Simulation summary

We ran r2SCAN+rVV10 on a C atom (bonded to O and Mo, and to Cu of the surface) of intact adsorbed Mo(CO)6 on clean Cu2O(111) slab (at a coverage of 0.81/nm²) (remark: another termination may be more stable; the surface is metastable, as it has a lower form; partly dissociated, with a bond stretched by over 18%; includes a rearrangement of the slab; a bond of the surface opens) and found that its length of the C–O bond is 1.16 Å, its length of the C–Mo bond is 2.09 Å, its bond length between adsorbate C and surface Cu is 1.98 Å and its Δz above the uppermost heavy atom of the adsorbate-free surface is 1.4 Å. When a C atom (in C5H7CuO2; bonded to O and 2 C; one of 2 alike) of the adsorbed product of the step Si-H* + Cu(acac)2 → Si-Cu(acac)* + Hacac on Si(100)-(2×1) with two H atoms per dimer, one at each end (at a coverage of 0.85/nm²) is calculated with r2SCAN+rVV10 (remark: the product may have lower forms), the length of the C–O bond is 1.27 Å, the shortest C–C bond length is 1.40 Å, the length of the longest carbon–carbon bond is 1.50 Å and the Δz above the uppermost heavy atom of the adsorbate-free surface is 3.1 Å. We ran DFT (r2SCAN) on the C_{O}–Y_{Hf} center in ferroelectric orthorhombic HfO2 (net charge 0, oxygen site of coordination number 4, defect symmetry C1) and found that its C-O bond distance at the defect site is 1.463 Å and its total spin magnetic moment is 1 μB. We ran r2SCAN+rVV10 on a C atom (in C2H3O; bonded to O and C, and to 3 Ti of the surface) of reacted acetic acid (split into C2H3O (on Ti) and OH (on Ti)) on pristine titanium (0001) substrate (at a coverage of 0.84/nm²) (remark: other products may be lower) and found that its length of the C–O bond is 1.41 Å, its d_C-C is 1.51 Å, its shortest C–Ti bond length to the surface is 2.15 Å, its maximum C–Ti bond distance to the substrate is 2.22 Å and its Δz above the uppermost heavy atom of the adsorbate-free surface is 1.4 Å.